Within LAK on r2SCAN geometries, an O atom (neighbours Zn at 1.97 Å (which has 4 O), In at 2.10 Å (5 O), In at 2.10 Å (5 O), In at 2.38 Å (4 O); 2.32 Å from the defect) at an O vacancy holding two H (charge 0; as two H on metals; the missing O was bonded to 3 In; nearest metals In at 2.1 Å, In at 2.2 Å, In at 2.2 Å, In at 3.0 Å and In at 3.4 Å) in a-In–Ga–Zn–O with cation ratio In:Ga:Zn = 4:1:1 (remark: such values missed their lab check; a learned potential made the glass) is found to have a ¹⁷O quadrupolar coupling constant C_Q of 3.04 MHz and an electric field gradient asymmetry parameter of 0.59.
Within r²SCAN, an O atom (bonded to 2 In and 1 Zn; to 2 In and 2 Zn without the defect; 3.92 Å from the defect) at an O vacancy holding one H (charge +1; as H on metal; the missing O was bonded to 2 In and 1 Zn; nearest metals Zn at 1.8 Å, In at 2.0 Å, In at 2.3 Å, In at 3.2 Å and Zn at 3.5 Å) in In-Zn-O in the amorphous phase (In:Zn at. ratio 1:2) (remark: such values missed their lab check; a learned potential made the glass; the sign means little, as η is near 1) is found to have a ¹⁷O quadrupolar coupling constant C_Q of 3.94 MHz and an electric field gradient asymmetry parameter of 0.94.
An O atom (bonded to 2 In, 1 Ga and 1 Zn at 1.90 to 2.28 Å) (the higher in coupling of 2 such) in a-In–Ga–Zn–O with cation ratio In:Ga:Zn = 3:2:1 (no defects, quench #5) was studied in HSE06 on r2SCAN geometries (remark: such values missed their lab check; a learned potential made the glass), where its ¹⁷O quadrupolar coupling constant C_Q equals -2.88 MHz.
Within LAK on r2SCAN geometries, an O atom (bonded to 2 In and 2 Zn; 2.90 Å from the defect) at interstitial H (charge -1; as a hydroxyl; nearest metals Zn at 2.2 Å, In at 2.4 Å, In at 2.5 Å, In at 2.7 Å and In at 3.1 Å) in In-Zn-O in the amorphous phase (In:Zn at. ratio 5:1) (remark: such values missed their lab check; a learned potential made the glass; the structure isn't a minimum in HSE06; it may ionize in a larger cell; metals trap two of the electrons, and in HSE06 such forms are almost never as stable as charge +1; includes a lasting rearrangement of the glass; the sign means little, as η is near 1) is found to have a ¹⁷O quadrupolar coupling constant C_Q of -3.21 MHz.
Within r²SCAN, an O atom (bonded to 2 Ga and 1 Zn at 1.84 to 1.97 Å) (the higher in coupling of 2 such) in Ga-Zn-O in the amorphous phase (Ga:Zn at. ratio 2:1) (no defects, quench #6) (remark: such values missed their lab check; a learned potential made the glass) is found to have a ¹⁷O quadrupolar coupling constant C_Q of 5.31 MHz and an electric field gradient asymmetry parameter of 0.59.
An O atom (bonded to 3 Ga at 1.82 to 1.99 Å) in amorphous Ga2O3 (no defects, quench #5) was studied in HSE06 on r2SCAN geometries (remark: such values missed their lab check; a learned potential made the glass), where its ¹⁷O quadrupolar coupling constant C_Q equals 5.48 MHz.
An O atom (bonded to 2 Ga and 2 Zn at 1.86 to 2.29 Å) in a-In–Ga–Zn–O with cation ratio In:Ga:Zn = 1:4:1 (no defects, quench #6) was studied in HSE06 on r2SCAN geometries (remark: such values missed their lab check; a learned potential made the glass; the sign means little, as η is near 1), where its ¹⁷O quadrupolar coupling constant C_Q equals -3.40 MHz.
An O atom (bonded to 1 Ga and 2 Zn; 3.27 Å from the defect) at an O vacancy holding one H (charge -1; as H on metal; the missing O was bonded to 1 Ga and 2 Zn; nearest metals Zn at 1.4 Å, Ga at 1.6 Å, Zn at 2.3 Å, Zn at 3.2 Å and Zn at 3.3 Å) in Ga-Zn-O in the amorphous phase (Ga:Zn at. ratio 1:2) was studied in HSE06 on r2SCAN geometries (remark: such values missed their lab check; a learned potential made the glass; metals trap two of the electrons, and in HSE06 such forms are almost never as stable as charge +1), where its ¹⁷O quadrupolar coupling constant C_Q equals 3.16 MHz.
Within HSE06 on r2SCAN geometries, an O atom (bonded to 1 In, 1 Ga and 2 Zn at 1.89 to 2.15 Å) in amorphous In-Ga-Zn oxide (In:Ga:Zn = 2:3:1) (defect-free, quenched sample 8) (remark: such values missed their lab check; a learned potential made the glass) is found to have a ¹⁷O quadrupolar coupling constant C_Q of -2.74 MHz.
An O atom (bonded to 4 In; 3.72 Å from the defect) at interstitial H (charge -1; as a hydroxyl; nearest metals Ga at 2.4 Å, In at 2.6 Å, Ga at 2.8 Å, In at 3.0 Å and In at 3.1 Å) in amorphous In-Ga oxide (In:Ga = 2:1) was studied in LAK on r2SCAN geometries (remark: such values missed their lab check; a learned potential made the glass; metals trap two of the electrons, and in HSE06 such forms are almost never as stable as charge +1), where its ¹⁷O quadrupolar coupling constant C_Q equals -2.06 MHz.
Within LAK on r2SCAN geometries, an O atom (bonded to 1 In and 2 Ga; 2.48 Å from the defect) at an O vacancy with two H 3.5 and 4.1 Å away (charge 0; as two H on metals; the missing O was bonded to 1 In and 2 Ga; the metals nearest to the vacant site are Ga at 2.0 Å, In at 2.0 Å, Ga at 2.3 Å, In at 3.0 Å and In at 3.5 Å) in In-Ga-O in the amorphous phase (In:Ga at. ratio 1:2) (remark: such values missed their lab check; a learned potential made the glass) is found to have a ¹⁷O quadrupolar coupling constant C_Q of 4.82 MHz.
An O atom (bonded to 4 In; 2.68 Å from the defect) at an O vacancy with one H 3.9 Å away (charge +1; as H on metal; the missing O was bonded to 1 In and 3 Zn; the metals nearest to the vacant site are Zn at 2.0 Å, Zn at 2.1 Å, Zn at 2.4 Å, In at 2.5 Å and In at 3.0 Å) in a-In–Ga–Zn–O with cation ratio In:Ga:Zn = 3:1:1 was studied in HSE06 on r2SCAN geometries (remark: such values missed their lab check; a learned potential made the glass), where its ¹⁷O quadrupolar coupling constant C_Q equals -2.35 MHz.
An O atom (bonded to 1 In and 2 Ga at 1.86 to 2.09 Å) in In-Ga-O in the amorphous phase (In:Ga at. ratio 1:5) (no defects, quench #3) was studied in HSE06 on r2SCAN geometries (remark: such values missed their lab check; a learned potential made the glass), where its ¹⁷O quadrupolar coupling constant C_Q equals 7.14 MHz.
Within LAK on r2SCAN geometries, an O atom (bonded to 3 In; 2.38 Å from the defect) at interstitial H (charge +1; as a hydroxyl; nearest metals In at 2.5 Å, Ga at 2.7 Å, In at 2.7 Å, In at 2.8 Å and Ga at 2.9 Å) in In-Ga-O in the amorphous phase (In:Ga at. ratio 1:1) (remark: such values missed their lab check; a learned potential made the glass) is found to have a ¹⁷O quadrupolar coupling constant C_Q of 3.81 MHz.
An O atom (bonded to 1 In and 2 Ga; 2.58 Å from the defect) at interstitial H (charge -1; as a hydroxyl; nearest metals Zn at 2.4 Å, Zn at 2.5 Å, Ga at 2.9 Å, Ga at 3.2 Å and In at 3.3 Å) in a-In–Ga–Zn–O with cation ratio In:Ga:Zn = 3:1:2 was studied in HSE06 on r2SCAN geometries (remark: such values missed their lab check; a learned potential made the glass; it may ionize in a larger cell; metals trap two of the electrons, and in HSE06 such forms are almost never as stable as charge +1; includes a lasting rearrangement of the glass), where its ¹⁷O quadrupolar coupling constant C_Q equals 5.75 MHz.
An O atom (bonded to 3 In and 1 Zn at 2.00 to 2.28 Å) in amorphous In-Ga-Zn oxide (In:Ga:Zn = 2:1:3) (defect-free, quenched sample 7) was studied in r²SCAN (remark: such values missed their lab check; a learned potential made the glass), where its ¹⁷O quadrupolar coupling constant C_Q equals -1.86 MHz and its electric field gradient asymmetry parameter equals 0.84.
An O atom (bonded to 3 Ga; 3.70 Å from the defect) at interstitial H (charge +1; as a hydroxyl; nearest metals Ga at 2.4 Å, Zn at 2.5 Å, Ga at 3.0 Å, Ga at 3.1 Å and Ga at 3.2 Å) in Ga-Zn-O in the amorphous phase (Ga:Zn at. ratio 5:1) was studied in LAK on r2SCAN geometries (remark: such values missed their lab check; a learned potential made the glass), where its ¹⁷O quadrupolar coupling constant C_Q equals 5.92 MHz.
An O atom (bonded to 1 In, 1 Ga and 1 Zn; to 1 In, 1 Ga and 2 Zn without the defect; 3.92 Å from the defect) at interstitial H (charge -1; as a hydroxyl; nearest metals Zn at 2.3 Å, Zn at 2.4 Å, Ga at 2.6 Å, Zn at 2.8 Å and Ga at 3.1 Å) in a-In–Ga–Zn–O with cation ratio In:Ga:Zn = 1:2:1 was studied in r²SCAN (remark: such values missed their lab check; a learned potential made the glass; metals trap two of the electrons, and in HSE06 such forms are almost never as stable as charge +1), where its ¹⁷O quadrupolar coupling constant C_Q equals 4.40 MHz and its electric field gradient asymmetry parameter equals 0.38.
Within HSE06 on r2SCAN geometries, an O atom (bonded to 1 In and 3 Zn; 3.45 Å from the defect) at an O vacancy holding one H (charge -1; as H on metal; the missing O was bonded to 2 In and 1 Ga; nearest metals Ga at 1.6 Å, In at 1.7 Å, In at 2.4 Å, Zn at 3.3 Å and Zn at 3.7 Å) in a-In–Ga–Zn–O with cation ratio In:Ga:Zn = 5:1:6 (remark: such values missed their lab check; a learned potential made the glass; it may ionize in a larger cell; metals trap two of the electrons, and in HSE06 such forms are almost never as stable as charge +1) is found to have a ¹⁷O quadrupolar coupling constant C_Q of -3.28 MHz.
An O atom (bonded to 3 In and 1 Zn; 3.55 Å from the defect) at an O vacancy (charge 0; the missing O was bonded to 1 In, 1 Ga and 2 Zn; nearest metals Zn at 1.8 Å, In at 1.9 Å, Zn at 1.9 Å, Ga at 2.5 Å and Zn at 3.4 Å) in amorphous In-Ga-Zn oxide (In:Ga:Zn = 1:1:2) was studied in LAK on r2SCAN geometries (remark: such values missed their lab check; a learned potential made the glass; the sign means little, as η is near 1), where its ¹⁷O quadrupolar coupling constant C_Q equals -1.26 MHz.
Within r²SCAN, an O atom (bonded to 2 Ga and 1 Zn; 3.12 Å from the defect) at an O vacancy (charge +2; the missing O was bonded to 2 Ga and 2 Zn; nearest metals Ga at 2.2 Å, Zn at 2.4 Å, Zn at 2.5 Å, Ga at 2.6 Å and Ga at 3.2 Å) in Ga-Zn-O in the amorphous phase (Ga:Zn at. ratio 1:1) (remark: such values missed their lab check; a learned potential made the glass; the sign means little, as η is near 1) is found to have a ¹⁷O quadrupolar coupling constant C_Q of -4.20 MHz and an electric field gradient asymmetry parameter of 0.97.
Within r²SCAN, an O atom (bonded to 1 In and 3 Zn at 1.98 to 2.44 Å) in In-Zn-O in the amorphous phase (In:Zn at. ratio 1:5) (no defects, quench #6) (remark: such values missed their lab check; a learned potential made the glass; the sign means little, as η is near 1) is found to have a ¹⁷O quadrupolar coupling constant C_Q of 2.38 MHz and an electric field gradient asymmetry parameter of 0.98.
An O atom (bonded to 3 In; 3.41 Å from the defect) at an O vacancy with one H 2.1 Å away (charge -1; as H on metal; the missing O was bonded to 3 In and 1 Zn; the metals nearest to the vacant site are In at 1.6 Å, In at 1.8 Å, Zn at 2.4 Å, In at 2.8 Å and In at 3.5 Å) in a-In–Ga–Zn–O with cation ratio In:Ga:Zn = 10:1:1 was studied in LAK on r2SCAN geometries (remark: such values missed their lab check; a learned potential made the glass; it may ionize in a larger cell; metals trap two of the electrons, and in HSE06 such forms are almost never as stable as charge +1; the sign means little, as η is near 1), where its ¹⁷O quadrupolar coupling constant C_Q equals 5.46 MHz.
Within r²SCAN, an O atom (neighbours In at 2.09 Å (which has 5 O), In at 2.16 Å (6 O), In at 2.21 Å (5 O); 2.58 Å from the defect) at interstitial H (charge -1; as H on metal; nearest metals In at 1.7 Å, In at 2.0 Å, In at 3.0 Å, In at 3.3 Å and In at 3.4 Å) in amorphous In-Ga oxide (In:Ga = 3:1) (remark: such values missed their lab check; a learned potential made the glass; usually not the lowest form at this charge) is found to have a ¹⁷O quadrupolar coupling constant C_Q of 4.38 MHz and an electric field gradient asymmetry parameter of 0.41.
An O atom (bonded to 3 In; 1.83 Å from the defect) at interstitial H (charge +1; as a hydroxyl; nearest metals In at 2.5 Å, In at 2.6 Å, In at 2.7 Å, In at 2.8 Å and In at 3.0 Å) in amorphous In2O3 was studied in LAK on r2SCAN geometries (remark: such values missed their lab check; a learned potential made the glass), where its ¹⁷O quadrupolar coupling constant C_Q equals 3.34 MHz.
Within HSE06 on r2SCAN geometries, an O atom (bonded to 1 Ga and 3 Zn; 2.74 Å from the defect) at an O vacancy holding one H (charge +1; as H on metal; the missing O was bonded to 4 Zn; nearest metals Zn at 1.9 Å, Zn at 2.0 Å, Zn at 2.0 Å, Zn at 2.4 Å and Zn at 3.1 Å) in amorphous Ga-Zn oxide (Ga:Zn = 1:5) (remark: such values missed their lab check; a learned potential made the glass; the sign means little, as η is near 1) is found to have a ¹⁷O quadrupolar coupling constant C_Q of -2.22 MHz.
Within LAK on r2SCAN geometries, an O atom (bonded to 1 In and 2 Zn; 2.81 Å from the defect) at an O vacancy holding two H (charge +2; as one H on metal and a hydroxyl; the missing O was bonded to 2 In and 1 Zn; nearest metals In at 1.8 Å, Zn at 2.5 Å, Zn at 2.7 Å, In at 2.8 Å and Zn at 3.2 Å) in a-In–Ga–Zn–O with cation ratio In:Ga:Zn = 2:1:2 (remark: such values missed their lab check; a learned potential made the glass; the structure isn't a minimum in HSE06; includes a lasting rearrangement of the glass) is found to have a ¹⁷O quadrupolar coupling constant C_Q of 4.91 MHz.
An O atom (bonded to 1 In and 2 Ga; 3.02 Å from the defect) at an O vacancy (charge 0; the missing O was bonded to 3 In and 1 Zn; nearest metals In at 1.8 Å, Zn at 2.1 Å, In at 2.3 Å, In at 2.3 Å and Ga at 3.3 Å) in a-In–Ga–Zn–O with cation ratio In:Ga:Zn = 2:1:1 was studied in LAK on r2SCAN geometries (remark: such values missed their lab check; a learned potential made the glass; the sign means little, as η is near 1), where its ¹⁷O quadrupolar coupling constant C_Q equals -4.78 MHz.
An O atom (bonded to 1 In and 2 Ga; 3.53 Å from the defect) at interstitial H (charge +1; as a hydroxyl; nearest metals In at 2.6 Å, In at 2.6 Å, In at 2.7 Å, In at 2.7 Å and In at 2.8 Å) in amorphous In-Ga-Zn oxide (In:Ga:Zn = 5:1:3) was studied in r²SCAN (remark: such values missed their lab check; a learned potential made the glass), where its ¹⁷O quadrupolar coupling constant C_Q equals -4.27 MHz and its electric field gradient asymmetry parameter equals 0.83.
Within r²SCAN, an O atom (bonded to 3 In; 3.01 Å from the defect) at an O vacancy (charge +2; the missing O was bonded to 3 In; nearest metals In at 2.0 Å, In at 2.3 Å, Zn at 3.3 Å, In at 3.3 Å and In at 3.6 Å) in In-Zn-O in the amorphous phase (In:Zn at. ratio 2:1) (remark: such values missed their lab check; a learned potential made the glass; the structure isn't a minimum in HSE06; includes a lasting rearrangement of the glass) is found to have a ¹⁷O quadrupolar coupling constant C_Q of 4.51 MHz and an electric field gradient asymmetry parameter of 0.44.
An O atom (bonded to 1 In and 3 Zn; 3.45 Å from the defect) at an O vacancy with one H 3.9 Å away (charge -1; as H on metal; the missing O was bonded to 1 In and 3 Zn; the metals nearest to the vacant site are Zn at 1.5 Å, Zn at 1.7 Å, Zn at 1.8 Å, Zn at 2.6 Å and Zn at 2.9 Å) in In-Zn-O in the amorphous phase (In:Zn at. ratio 1:3) was studied in r²SCAN (remark: such values missed their lab check; a learned potential made the glass; metals trap two of the electrons, and in HSE06 such forms are almost never as stable as charge +1), where its ¹⁷O quadrupolar coupling constant C_Q equals -3.54 MHz and its electric field gradient asymmetry parameter equals 0.32.